Calculated properties

Q: What does rev-vdW-DF2 give for PtF6 adsorbed on Si-terminated PtSi(011) (axes b < a < c) carrying 17.7 preadsorbed Pt per nm² (lateral cell area: 1.58 nm²)?
A: The minimum adsorbate–surface F–Pt distance is 2.18 Å and the longest platinum-fluorine bond length in the adsorbate is 2.03 Å.